Simulation summary

When Ca2YN2 [C2/m] is calculated with HSE06, the density of states within about 0.4 eV of the Fermi energy is 0.124 states/eV per atom. When Mg2HfZr3In6 [I4mm] (at 3 GPa) is calculated with r2SCAN, the V/N is 21 A^3/atom. When KBaBi [F-43m] is calculated with AM05, the computed bandgap energy is 0.8 eV. When Ca6MgCd3In2 [I4mm] is calculated with optB86b-vdW, the density of states within about 0.4 eV of the Fermi energy is 0.612 states/eV per atom. We ran DSH on Cu3VS2Te2 [Cmm2] and found that its computed bandgap energy is 1.4 eV. When tetragonal Co2CdP2 [I4/mmm] is calculated with MACE-MPA-0 (machine-learned potential), the V/N is 14 A^3/atom. We ran r2SCAN on MnCoNi2Te8 [C2/m] (remark: not the ground state) and found that its density of states within about 0.4 eV of the Fermi energy is 0.439 states/eV per atom, its electron spin polarization in an energy window around EF is 12.34 % and its largest atomic spin magnetic moment is 3.546 Bohr magnetons. When orthorhombic Pt2TaZn [Pmm2] is calculated with r2SCAN, the e-ph coupling constant is 0.699 and the electronic MFP λe (T = 300 K) is 3.819 nm.